First-principles data

When trigonal RhCuRb₂Cl₆ in P-3m1, #164 is calculated with HSEsol, the theoretical min. direct gap is 2.13 eV, the ρ_calc is 3.67 g cm⁻³ and the decomposition energy (negative if stable) is 11 meV atom⁻¹.